Simulation summary

According to r²SCAN, Ta3NbMn2In2 (space group I4/mmm) has a formation energy per atom of 0.08 eV/atom.